With DFT-PBEsol, we obtain for LaGaO3 [Pm-3m] an a of 3.868 Å, a volumetric mass density of 7.365 g/cc, a mean nearest-neighbour distance of 2.094 Å, a minimum first-shell coordination distance d_min of Ga of 1.934 Å and a maximum first-shell Ga–neighbour separation r_max of 1.934 Å. In experiments on LaGaO3 (perovskite, Pnma), the density is 7.208 g/cm³ (from unit-cell volume).

Calculations on ordered TaAs0.5P0.5 [Imm2] (+0.8% (100) biaxial strain) with DFT-PBEsol yield an a of 3.328 Å, a lattice constant b of 3.417 Å, a length of lattice vector c of 11.54 Å, a volumetric mass density of 11.83 g/cc, a mean nearest-neighbour distance of 2.542 Å and a minimum first-shell coordination distance d_min of Ta of 2.513 Å.

Calculations on ZrMoSi [P-62m] (pressurized to 3 GPa) with DFT-PBEsol yield an a of 6.988 Å, a length of lattice vector c of 3.450 Å, a volumetric mass density of 7.350 g/cc, a mean nearest-neighbour distance of 2.608 Å and a mean distance d_avg of the 12 nearest atoms from the Mo site of 2.864 Å.

With DFT (LDA), we obtain for HfZr3Se8 [P-4m2] an a of 4.548 Å, a length of lattice vector c of 13.13 Å, a volumetric mass density of 6.626 g/cc, a mean nearest-neighbour distance of 2.648 Å, a minimum first-shell coordination distance d_min of Hf of 2.640 Å and a maximum first-shell Hf–neighbour separation r_max of 2.975 Å.

Calculations on NdOI [P4/nmm] (at 8 GPa) with PBE+D3(BJ) yield an a of 4.019 Å, a length of lattice vector c of 7.479 Å, a volumetric mass density of 7.893 g/cc, a mean nearest-neighbour distance of 2.618 Å, a minimum first-shell coordination distance d_min of O of 2.302 Å and a maximum first-shell O–neighbour separation r_max of 2.302 Å. Measurements on NdOI (PbFCl type, P4/nmm) at ambient pressure find a = 4.056, c = 9.183 Å.

With DFT-PBEsol, we obtain for a 2D sheet of TiVO4 (-1.5% in-plane uniaxial strain perpendicular to the shortest lattice vector) an a of 2.922 Å, a lattice constant b of 4.999 Å, a mean nearest-neighbour distance of 1.929 Å, a thickness excluding van der Waals radii of 1.957 Å, a minimum first-shell coordination distance d_min of Ti of 1.951 Å and a maximum first-shell Ti–neighbour separation r_max of 1.953 Å.

With DFT-PBEsol, we obtain for Y2HfGeO7 [Cm] an a of 6.857 Å, a lattice constant b of 9.258 Å, a length of lattice vector c of 5.270 Å, a volumetric mass density of 5.474 g/cc, a mean nearest-neighbour distance of 1.908 Å and an interaxial angle β in the conventional cell of 101.2 degrees.

With DFT-PBE, we obtain for Si2GeO6 [C222] (+2% (001) biaxial strain) an a of 5.270 Å, a lattice constant b of 9.285 Å, a length of lattice vector c of 5.555 Å, a volumetric mass density of 2.746 g/cc, a mean nearest-neighbour distance of 1.643 Å and a minimum first-shell coordination distance d_min of Si of 1.627 Å.